Crystal & Space group & System & Theory & Result \\
\hline
rhombohedral CdUO$_4$ & - & - & mBEEF & hole conductivity effective mass (directional harmonic mean) 1.434 m₀ \\
GaH$_3$ & R$\bar{3}$c, no. 167 & pressure: 10 GPa & WC & computed electronic band gap 0.00 eV \\